First-principles data

DFT (LDA) run on scandium cobalt carbide (ScCoC) (P42/mmc), ferromagnetic (100) sheets with alternating magnetization (remark: doubtful: it includes the strain energy of another functional's geometry) finished: total energy with respect to the ferromagnetically initialised solution = 7.12 meV per Co atom
SOGGA11 run on Co3Pd2 intermetallic (R-3m), spin polarization neglected (remark: doubtful: it includes the strain energy of another functional's geometry) finished: total energy with respect to the ferromagnetically initialised solution = 314.6 meV per Co atom
DFT-PBEsol run on CoGaB2O6 (R-3), spin polarization neglected finished: total energy with respect to the ferromagnetically initialised solution = -822.1 meV per Co atom
DFT-r2SCAN run on CoPd4 (I4/m), spins alternating (001) planes (remark: doubtful: it includes the strain energy of another functional's geometry) finished: total energy with respect to the ferromagnetically initialised solution = 338.5 meV per Co atom
DFT-r2SCAN run on CoPt4 intermetallic (I4/mmm), ferromagnetic (101) sheets with alternating magnetization (remark: doubtful: it includes the strain energy of another functional's geometry) finished: total energy with respect to the ferromagnetically initialised solution = 108.9 meV per Co atom
DFT-HSE06 run on WCo3 intermetallic (Pm-3n), spin polarization neglected (remark: doubtful: it includes the strain energy of another functional's geometry) finished: total energy with respect to the ferromagnetically initialised solution = 658.7 meV per Co atom
OFR2 run on WCo2Pt (I-4m2), spins alternating (100) planes (remark: doubtful: it includes the strain energy of another functional's geometry) finished: total energy with respect to the ferromagnetically initialised solution = 58.95 meV per Co atom
LDA+U run on CoGeO3 (R32), spin polarization neglected (remark: doubtful: it includes the strain energy of another functional's geometry) finished: total energy with respect to the ferromagnetically initialised solution = 1367 meV per Co atom